Q: What does HSE06 give for CuCl (P-3m1)?
A: The calculated energy band gap is 2.75 eV.
In experiments on CuCl (phase not stated), the band gap is 3.4 eV (4.2 K, direct).